## gaseous AlH2(hfac), 10 Pa in 100 Pa of N2, hfac: hexafluoroacetylacetonate
unimolecular rate theory on PBE0-D3(BJ) results
remark: the same calculation in ωB97M-V missed its lab check on main-group rates
log10 of an upper bound on the total one-step unimolecular decomposition rate in s⁻¹ at 100 °C: -19.7
log10 of an upper bound on the total one-step unimolecular decomposition rate in s⁻¹ at 200 °C: -12.1
log10 of an upper bound on the total one-step unimolecular decomposition rate in s⁻¹ at 300 °C: -7.1
log10 of an upper bound on the total one-step unimolecular decomposition rate in s⁻¹ at 400 °C: -3.6
temperature for an upper-limit total one-step unimolecular decomposition rate of 0.01 s⁻¹: 460 °C

## gaseous AlMe2(OPh), name: dimethyl(phenoxo)aluminium
PBE0-D3(BJ)//ωB97X-D3(BJ) results
remark: not checked against measurements
IE_v: 8.13 eV
adiabatic IP: 7.68 eV
adiabatic electron affinity (AEA): 0.37 eV
vertical detachment energy (VDE) of the anion: 1.28 eV

## Ba-substituted polar orthorhombic ZrO₂ with Ba on 3.12% of cation sites and 1.56% of the O sites vacant to compensate it, (111) film, +3% biaxial strain, Zr₃₁BaO₆₃ SQS cell, homogeneous polarization switching with polar and spacer layers interchanged
r2SCAN+rVV10 results
remark: this method missed its lab check; real films switch at far lower fields
theoretical intrinsic coercivity from the steepest slope of the polarization-reversal path, forward: 4.8 MV/cm
intrinsic coercive field from max. dE/dP along the path, backward switching: 4.1 MV/cm

## amorphous HfO2 between TaN(001) electrodes with 4.8 more O per nm², Ta atom (bonded to 3 O at 2.04 to 2.09 Å and 5 N at 2.09 to 2.52 Å; 0.5 Å outside the electrode's outer plane) in a stack
r2SCAN ΔSCF results
remark: atoms' shifts narrowly missed their lab check; one small model of the interface; the stack has a lower, rebuilt form
Fermi-referenced Ta 4f binding energy of the solid minus the vacuum-referenced value for TaF₅ gas: -10.69 eV
Ta 4f binding energy shift relative to the average peak position in the electrode interior: 1.17 eV

## gaseous AlCl(OH), name: chloro(hydroxo)aluminium
binary-encounter-Bethe (BEB) theory on Hartree-Fock orbitals with an ωB97M-V threshold results
remark: not checked against measurements
maximum total electron-impact ionization cross section: 7.74 Å²
electron ionization (EI) cross-section peak energy: 70 eV

## diamond cubic Si (No. 227), zinc substitutional neighboring an oxygen interstitial defect (Zn_Si–Oᵢ), charge -1, spin 1/2, about Cs symmetry, nucleus: Si with 1 O at 1.63 Å, 2 Si at 2.32 Å and 1 Zn at 2.48 Å, with the most spin
HSE results
remark: the isotropic part lacks core polarization
isotropic hyperfine constant a(²⁹Si): -257 MHz
anisotropic ²⁹Si hyperfine constant b (A∥ = a + 2b): -36.4 MHz

## porous organosilica glass (SiCOH) with Me/Si = 2/3 (simulation cell: Si₂₇C₁₈O₄₅H₅₄), reaction Si-O + NH3 → Si-NH2 + H-O of one molecule with one Si-O bond, single site chosen for a low-energy transition state: bond length 1.64 Å, Si under attack with 3 O and 1 C neighbors, departing O with 2 Si neighbors and a bond angle of 128°
r2SCAN+rVV10 results
remark: this method missed its lab check on reaction energies; the glass is a bond-switching model
E(product) − E(empty glass) − E(free molecule): 0.13 eV

## amorphous In-Zn-O with In:Zn = 1:2, Zn atom (bonded to 4 O at 1.92 to 2.13 Å), melt-quench model no. 2, without defects
r2SCAN with semicore states results
remark: such values missed their lab check; a learned potential made the glass
QCC C_Q for Zn-67: 42.2 MHz

## substoichiometric polar Pca2_1 Hf₀.₇₅Zr₀.₂₅O₂ with uncompensated oxygen vacancies occupying 1.56% of the O sublattice, 0 GPa, Hf₂₄Zr₈O₆₃ quasirandom supercell, single configuration
r2SCAN+rVV10 results
remark: not checked against measurements
average clamped static dielectric constant: 21.9
mean electronic dielectric constant: 5.00
ε_11^S (static, a = long axis): 19.4
static relative permittivity ε_r along the b axis at constant strain: 23.7
ε_cc(0) at fixed strain, c being the polar axis: 22.7

## amorphous InGaZnO_x (In/Ga/Zn molar ratio 1/3/2), O atom (bonded to 3 Ga; 2.85 Å from the defect) at an O vacancy (charge +2; the missing O was bonded to 1 In and 3 Ga; nearest metals Ga at 2.2 Å, In at 2.3 Å, Ga at 2.5 Å, Ga at 2.6 Å and Ga at 3.0 Å)
LAK on r2SCAN geometries results
remark: such values missed their lab check; a learned potential made the glass
¹⁷O quadrupole coupling constant (C_Q): 5.69 MHz

## amorphous In-Ga-Zn oxide (In:Ga:Zn = 2:1:1), O atom (bonded to 1 In, 1 Ga and 2 Zn; 3.45 Å from the defect) at an O vacancy holding one H (charge +1; as H on metal; the missing O was bonded to 3 In and 1 Zn; nearest metals In at 1.9 Å, In at 2.5 Å, Zn at 2.6 Å, In at 2.7 Å and In at 3.3 Å)
HSE06 on r2SCAN geometries results
remark: such values missed their lab check; a learned potential made the glass; includes a lasting rearrangement of the glass
¹⁷O quadrupole coupling constant (C_Q): 3.84 MHz

## Br-terminated Ge(100)-(2×1) (one Br per dimer atom), etch step (*Ge)GeBr3 → *GeBr + GeBr2(g) (GeBr2 leaving; once the site has reacted with 2 Br2), periodic slab with a lateral area of 1.28 nm²
r2SCAN+rVV10 results
remark: includes the strain of a crowded layer
change in the slab's outward dipole per simulation cell on going from the unreacted surface to the saddle point: 0.07 e Å
Hirshfeld atomic charge q(Br) of the reacting atom at the TS: -0.12 e

## Mo(110) (clean surface), N atom (bonded to 2 C and Hf, and to Mo of the surface; one of 3 alike) of intact adsorbed HfCp(NMe2)3, adsorption density 0.89 nm⁻²
PBEsol ΔSCF on r2SCAN+rVV10 geometries results
remark: its lab check passed, but had no case like this
N 1s binding energy (referenced to the Fermi level, calibrated to one measured line): 399.05 eV

## O vacancy near the amorphous Al₂O₃/amorphous SiO₂ interface, z = 2.6 Å into a-Al₂O₃ (z = 0 at interface 1), bonding neighbors: 3 Al
HSE results
remark: one site in one model
total spin magnetic moment (q = 0): 0.00 μB
minimum Al–Al distance across the vacancy (q = 0): 2.73 angstrom

## wurtzite AlN (No. 186), oxygen-on-nitrogen substitution neighboring a zinc-on-aluminum substitution (O_N–Zn_Al), ground-state structure at each charge state q
r²SCAN results
remark: not checked against measurements
algebraically smallest eigenvalue of P_ij, the elastic dipole tensor, in the 0 charge state (positive if the crystal expands): 2.9 eV
middle principal value of the elastic dipole tensor P_ij at q = 0 (positive = expands the crystal): 3.2 eV
maximum eigenvalue of the elastic dipole tensor P_ij for q = 0 (positive = expansive): 4.0 eV

## amorphous Ga-Zn oxide (Ga:Zn = 1:1), Zn atom (bonded to 4 O at 1.90 to 2.06 Å), defect-free, quenched sample 2
HSE06 on r2SCAN geometries results
remark: such values missed their lab check; a learned potential made the glass
QCC C_Q for Zn-67: 22.2 MHz

## aqueous conversion of [Pd(C6H4N3)(H2O)3]⁺ (square planar, singlet, ligand bound by 1 ring N) to [Pd(C6H5N3)(OH)(H2O)2]⁺ (square planar, singlet, ligand bound by 1 ring N, protonated at ring N), balanced by liquid water; ligand, in any protonation state: benzotriazole
r2SCAN-D4/SMD//B3LYP-D4 with no outer waters results
remark: not checked against measurements
ΔG⦵ at 25 °C: -6.3 kJ/mol

## gas-phase dissociative electron attachment e⁻ + MoO2Cl2(py) → MoO2Cl(py)⁻ + Cl, py: pyridine
PBE0-D3(BJ)//ωB97X-D3(BJ) results
remark: not checked against measurements
thermochemical threshold E_th(0 K): 1.51 eV

## bare C54-TiSi2(001), reaction Mo(MeCp)(CO)2(NO) → O* + C8H7MoNO2* (Mo(MeCp)(CO)2(NO) = dicarbonyl(methylcyclopentadienyl)(nitrosyl)molybdenum), 1.57 nm² cell, gas at 10 Pa
transition-state theory on r2SCAN+rVV10 results
remark: this method missed its lab check on sticking probabilities; other bonds change too; the slab has a lower form
log10 of the back-reaction rate constant in s⁻¹ at 250 °C: -14.5
log10 γ (γ = reaction probability per collision) at 250 °C: 0.0

## isolated Ca⁰–Ag⁰ atom pair, zero of energy at infinitely separated atoms, lowest electronic state obtained
scalar-relativistic r2SCAN results
remark: not checked against measurements
V(r = 0.6 Å): 955.9 eV
V(r = 0.7 Å): 550.7 eV
V(r = 0.8 Å): 323.2 eV
V(r = 0.9 Å): 197.7 eV
V(r = 1 Å): 125.5 eV
V(r = 1.1 Å): 81.45 eV

## cleavage of the Ge–Si bond by aqueous HF₂⁻ in the GeH(GeH₃)(SiH₃)-SiH₃ cluster model of SiGe, 3 more waters included explicitly, 1 mol dm⁻³ etchant, proceeds directly with no adduct
r2SCAN-D4/SMD//B3LYP-D4 results
remark: this method missed its lab check; the change with temperature is unreliable; ωB97M-V's barriers for Ge and SiGe are far above those from measured etch rates
log10(k_Eyring/s⁻¹) per bond at 80 °C with 1 mol/L etchant: -13.2

## α-GeTe (No. 160), vanadium-on-germanium substitution
r2SCAN+rVV10 results
number of singly occupied orbitals in the 0 charge state: 3
local magnetic moment on the V atom in charge state 0, within its PAW sphere: 2.61 μB

## TiN(111) covered by 2/3 ML O + 1/3 ML OH, both on the N sites that continue the bulk lattice, F atom (bonded to Ti of the surface; accepting an H bond from O) of reacted NF3 (split into F2N (on Ti) and F (on Ti)), adsorption density 1.08 nm⁻²
RPBE ΔSCF on r2SCAN+rVV10 geometries results
remark: its lab check passed, but had no case like this; an idealized termination; other products may be lower
F 1s binding energy (referenced to the Fermi level, calibrated to one measured line): 684.45 eV

## gas-phase reaction Se(OtBu)2 → Se(OH)(OtBu) + Me2C=CH2
ωB97M(2)//PBE0-D3(BJ) results
remark: not checked against measurements
ΔH‡ (298 K), one step: 224.2 kJ/mol